- Mg substituting for Si at the (011) twin boundary in MnP-type NiSi, one solute atom per 0.66 nm²: RPBE (remark: not checked against measurements) change in Griffith work of interfacial separation per solute atom (Rice-Wang, negative if embrittling), solute at the energetically preferred site on either fracture surface -0.73 eV
- θ-CuAl2 with Ag substituted on Cu sites at the (112)[1-10] symmetric tilt grain boundary, 1 solute atom per 0.83 nm²: PBEsol (remark: not checked against measurements; the fracture surfaces are metastable) change in Griffith work of interfacial separation per solute atom (Rice-Wang, negative if embrittling), solute at the energetically preferred site on either fracture surface -0.26 eV
- F solute at the Σ17 (530)[001] symmetrical tilt GB in bcc W, 1 solute atom per 0.88 nm²: PBEsol (remark: only its sign in r2SCAN was checked against measurements; a lower, rearranged form isn't counted) Rice-Wang change in cleavage work per impurity atom (negative when embrittling), impurity left in place on cleavage -3.09 eV
- interstitial O at the metastable form of the coincidence interface of Si-terminated NiSi2(111) with N-terminated TiN(111), one solute atom per 0.88 nm², matched at 7:12 surface cells, rotated by 10.9°, TiN strained by -2.8% and -2.8%: r2SCAN (remark: this method missed its lab check; an idealized interface, with no sites tried inside the TiN; the clean interface may be only metastable; the fracture surfaces are metastable; a lower, rearranged form on a fracture surface isn't counted; the conductor would break within itself first) Rice-Wang embrittlement energy per solute atom, signed negative for embrittlers and positive for cohesion enhancers, solute ending up on the NiSi2 fracture surface -1.30 eV, ΔW_sep (solute on the NiSi2 fracture surface) -0.24 J/m2
- substitution of Si by Cl at the coincidence interface formed by the Si-terminated (111) surface of CoSi2 and the Ta-terminated (0001) surface of WC-type TaN, A = 0.86 nm² per solute, coincidence lattice of 7:12 surface meshes, azimuthal rotation 10.9°, TaN strained by -2.2% and -2.2%: RPBE (remark: the same calculation in r2SCAN missed its lab check; an idealized interface, with no sites tried inside the TaN; the conductor would break within itself first) Rice-Wang embrittlement energy per solute atom, signed negative for embrittlers and positive for cohesion enhancers, solute ending up on the TaN fracture surface -3.74 eV
- niobium segregated at the Ru(0001)∥Ta-terminated WC-type TaN(0001) coincidence interface, A = 1.01 nm² per solute, coincidence lattice of 16:13 surface meshes, azimuthal rotation 13.9°, TaN strained by 2.2% and 2.2%: RPBE (remark: the same calculation in r2SCAN missed its lab check; an idealized interface, with no sites tried inside the TaN; the conductor would break within itself first) Rice-Wang change in cleavage work per impurity atom (negative when embrittling), impurity left on the Ru side of the cleaved interface -0.25 eV
- Co substituting for Ni at the coincidence interface of NiAl(110) with Ta-terminated WC-type TaN(0001), A = 1.51 nm² per solute, coincidence lattice of 13:20 surface meshes, azimuthal rotation 16.1°, TaN strained by 1.5% and -0.6%: r2SCAN (remark: this method missed its lab check; an idealized interface, with no sites tried inside the TaN; the host has moments that may be an artifact; its electronic state is unsure; the conductor would break within itself first) Rice-Wang embrittlement energy per solute atom, signed negative for embrittlers and positive for cohesion enhancers, solute ending up on the TaN fracture surface 0.90 eV, ΔW_sep (solute on the TaN fracture surface) 0.10 J/m2
- interfacial Co in the Ir(111)/Si3N4(0001) coincidence interface (beta polymorph of Si3N4), A = 1.60 nm² per solute, coincidence lattice of 25:3 surface meshes, azimuthal rotation 30°, Si3N4 strained by 3.2% and 3.2%: RPBE (remark: the same calculation in r2SCAN missed its lab check; an idealized interface, with no sites tried inside the Si3N4; the fracture surfaces are metastable) Rice-Wang change in cleavage work per impurity atom (negative when embrittling), impurity left on the Ir side of the cleaved interface 0.14 eV
- Mn-for-Ni substitution at the CSL interface of NiAl(110) and 3C-SiC(111) (Si-terminated), A = 1.16 nm² per solute, coincidence lattice of 10:14 surface meshes, azimuthal rotation 10.9°, SiC strained by 1.4% and -0.6%: PBEsol (remark: the same calculation in r2SCAN missed its lab check; an idealized interface, with no sites tried inside the SiC; includes a transfer of charge that parted faces wouldn't have) Rice-Wang embrittlement energy per solute atom, signed negative for embrittlers and positive for cohesion enhancers, solute ending up on the SiC fracture surface 1.03 eV
- Hf at the Σ11 (332)[1-10] symmetric tilt grain boundary in bcc Mo, one solute atom per 0.93 nm²: RPBE (remark: only its sign in r2SCAN was checked against measurements) Rice-Wang change in cleavage work per impurity atom (negative when embrittling), impurity left in place on cleavage 0.17 eV
- Ru replacing Si at the coincidence heterointerface of the tetragonal polymorph of MoSi2, (110) face, and the Ti-terminated (111) face of TiN, A = 0.71 nm² per solute, coincidence lattice of 4:9 surface meshes, azimuthal rotation 0.1°, TiN strained by 0.9% and 0.6%: PBEsol (remark: the same calculation in r2SCAN missed its lab check; an idealized interface, with no sites tried inside the TiN; the conductor would break within itself first) Rice-Wang embrittlement energy per solute atom, signed negative for embrittlers and positive for cohesion enhancers, solute ending up on the MoSi2 fracture surface -0.63 eV
- Mn at the CSL interface of Mo(110) with two graphene layers, one solute atom in 1.12 nm², cells matched 16:22 at the surfaces, in-plane twist 6.2°, graphene strains -0.1% and -2.6%: r²SCAN+rVV10 (remark: the same calculation in r2SCAN missed its lab check; an idealized interface, with no sites tried inside the graphene) Rice-Wang change in cleavage work per impurity atom (negative when embrittling), impurity left on the Mo side of the cleaved interface -0.06 eV, change in work of separation per unit area (solute on the Mo fracture surface) -0.01 J/m2
- Mn at a Ni site of the [001] Σ5 (310) symmetric tilt grain boundary in C1 (CaF2-type) NiSi2, 1 solute atom per 0.92 nm²: r2SCAN (remark: not checked against measurements; the fracture surfaces are metastable; the cut leaves faces that lie above the crystal's plain ones) change in Griffith work of interfacial separation per solute atom (Rice-Wang, negative if embrittling), solute at the energetically preferred site on either fracture surface -0.02 eV, solute-induced change in work of separation, with the solute at its most stable site on either fracture surface 0.00 J/m2, energy to transfer the solute from a substitutional site in bulk NiSi2 to its most stable site on either fracture surface 0.57 eV
- Ta-doped Σ9 (221)[1-10] symmetric tilt grain boundary of fcc Ir, 1 solute atom per 0.89 nm²: r2SCAN (remark: only its sign was checked against measurements) change in Griffith work of interfacial separation per solute atom (Rice-Wang, negative if embrittling), solute at the energetically preferred site on either fracture surface -0.25 eV, solute-induced change in work of separation, with the solute at its most stable site on either fracture surface -0.05 J/m2
- Hf solute atom at the [001] symmetric tilt Σ5 (210) grain boundary in face-centred cubic Cu, 1 solute atom per 0.86 nm²: PBEsol (remark: only its sign in r2SCAN was checked against measurements) change in Griffith work of interfacial separation per solute atom (Rice-Wang, negative if embrittling), solute at the energetically preferred site on either fracture surface 0.57 eV
- Ru substituting for Mo at the coincidence interface of tetragonal MoSi2(110) with β-Si3N4(0001), one solute atom per 0.53 nm², matched at 3:1 surface cells, rotated by 29.9°, Si3N4 strained by 3.1% and 2.8%: RPBE (remark: the same calculation in r2SCAN missed its lab check; an idealized interface, with no sites tried inside the Si3N4; the fracture surfaces are metastable; includes a transfer of charge that parted faces wouldn't have) Rice-Wang embrittlement energy per solute atom, signed negative for embrittlers and positive for cohesion enhancers, solute ending up on the Si3N4 fracture surface 5.05 eV
- Nb at the Ir(111)/TiN(111) coincidence interface with Ti-terminated TiN, A = 1.02 nm² per solute, coincidence lattice of 16:13 surface meshes, azimuthal rotation 13.9°, TiN strained by 0.8% and 0.8%: r2SCAN (remark: this method missed its lab check; an idealized interface, with no sites tried inside the TiN; the conductor would break within itself first) Rice-Wang embrittlement energy per solute atom, signed negative for embrittlers and positive for cohesion enhancers, solute ending up on the TiN fracture surface 3.40 eV, ΔW_sep (solute on the TiN fracture surface) 0.53 J/m2
- RuAl(110) / TiN(111) (Ti-terminated) coincidence interface containing interstitial F, A = 1.64 nm² per solute, coincidence lattice of 13:21 surface meshes, azimuthal rotation 11.3°, TiN strained by 1.7% and -1.2%: r2SCAN (remark: this method missed its lab check; an idealized interface, with no sites tried inside the TiN; the conductor would break within itself first) Rice-Wang embrittlement energy per solute atom, signed negative for embrittlers and positive for cohesion enhancers, solute ending up on the RuAl fracture surface -1.29 eV
- Si-terminated CoSi2(111)/Ti(0001) coincidence interface containing interstitial N, interfacial solute density of one atom per 0.86 nm², 7:12 surface cells in coincidence at 10.9°, titanium layer strained by -2.2% and -2.2%: PBEsol (remark: the same calculation in r2SCAN missed its lab check; an idealized interface, with no sites tried inside the Ti; the partner has distorted; the fracture surfaces are metastable; the interface was relaxed in a higher electronic state; the conductor would break within itself first) Rice-Wang embrittlement energy per solute atom, signed negative for embrittlers and positive for cohesion enhancers, solute ending up on the CoSi2 fracture surface 3.86 eV
- ruthenium at the coincidence-lattice interface between the (111) face of Ir and the (0001) face of Ti, interfacial solute density of one atom per 1.02 nm², 16:13 surface cells in coincidence at 13.9°, titanium layer strained by 2.7% and 2.7%: PBEsol (remark: the same calculation in r2SCAN missed its lab check; an idealized interface, with no sites tried inside the Ti; the interface's composition is only metastable; a lower structure may exist; the conductor would break within itself first) Rice-Wang change in cleavage work per impurity atom (negative when embrittling), impurity left on the Ti side of the cleaved interface -0.11 eV
- Si on the Cu site at the CSL interface between Al-terminated θ-CuAl2(001) and N-terminated TaN(0001) in the WC structure, A = 1.08 nm² per solute, coincidence lattice of 3:15 surface meshes, azimuthal rotation 15°, TaN strained by 0.1% and -3.7%: RPBE (remark: the same calculation in r2SCAN missed its lab check; an idealized interface, with no sites tried inside the TaN; may depend strongly on the coverage; the conductor would break within itself first; the fracture surfaces are metastable) Rice-Wang embrittlement energy per solute atom, signed negative for embrittlers and positive for cohesion enhancers, solute ending up on the CuAl2 fracture surface -0.24 eV
- H (interstitial) at the commensurate heterointerface of NiAl(110) with the N-terminated (000-1) surface of wurtzite AlN, A = 0.93 nm² per solute, coincidence lattice of 8:11 surface meshes, azimuthal rotation 12.4°, AlN strained by 3.7% and -2.7%: PBEsol (remark: the same calculation in r2SCAN missed its lab check; an idealized interface, with no sites tried inside the AlN; the conductor would break within itself first; includes a transfer of charge that parted faces wouldn't have) Rice-Wang embrittlement energy per solute atom, signed negative for embrittlers and positive for cohesion enhancers, solute ending up on the AlN fracture surface -2.41 eV
- Cu substituting for Al at the Σ5 (210)[001] symmetric tilt grain boundary in CsCl-type NiAl, one solute atom per 0.73 nm²: RPBE (remark: not checked against measurements) Rice-Wang change in cleavage work per impurity atom (negative when embrittling), impurity left in place on cleavage 0.26 eV
- Cu substituting for Al at the coincidence interface of IrAl(110) with O-terminated α-quartz SiO2(0001), one solute atom per 1.27 nm², matched at 10:6 surface cells, rotated by 0°, SiO2 strained by 1.4% and -0.6%: RPBE (remark: the same calculation in r2SCAN missed its lab check; an idealized interface, with no sites tried inside the SiO2; the partner has distorted; the conductor would break within itself first; the fracture surfaces are metastable; the bare oxygen-rich face may have a lower form) Rice-Wang embrittlement energy per solute atom, signed negative for embrittlers and positive for cohesion enhancers, solute ending up on the IrAl fracture surface -1.13 eV